Calculated properties

At the r²SCAN+rVV10 level, a surface Ru atom (bonded to 9 Ru, and to F of the adsorbate; level with the adsorbate-free surface's top heavy atom; one of 8 alike) beside the adsorbed product of the step WF5* → WF4* + F* (earlier: WF6 dissociates at its bond to F) on clean Ru(0001) (coverage = 0.99/nm2) (remark: the product may have lower forms) shows a shortest Ru–Ru bond length of 2.57 angstrom, an upper end of the Ru–Ru bond-length range of 2.72 angstrom and a d(Ru–F_ads) of 2.28 angstrom.